Computed values

Cu<sub>4</sub>MnSe<sub>4</sub> [No. 121], under 8 GPa pressure by r2SCAN meta-GGA -> magnetic moment 0.36 μB per atom
Cu<sub>3</sub>UO<sub>4</sub> [No. 139] by LDA+U -> magnetic moment 0.12 μB per atom
Ag<sub>4</sub>Co [No. 87] by BEEF-vdW -> magnetic moment 0.34 μB per atom
SrMn<sub>2</sub>NAs [No. 63], lattice fixed to that of CaMn<sub>2</sub>NAs by DFT (PBEsol) -> magnetic moment 0.00 μB per atom
MoVSe<sub>4</sub> [No. 187] by vdW-DF-C09 -> magnetic moment 0.13 μB per atom
CsCoS<sub>2</sub> [No. 71], uniaxially strained by -2.4% along [001] by HSE06 hybrid DFT -> magnetic moment 1.00 μB per atom
ErOF [P4/nmm] by DFT-LDA -> magnetic moment 1.00 μB per atom
Ti<sub>3</sub>Cu [No. 225], lattice fixed to that of Ti<sub>3</sub>Ir by HSE12s (remark: doubtful: the cells may be in different spin or electronic states, so their differences needn't come from the stated change) -> magnetic moment 1.26 μB per atom